[DFT-HSE06] ZnIn2SnP4 (I-42m): computed Eg = 1.46 eV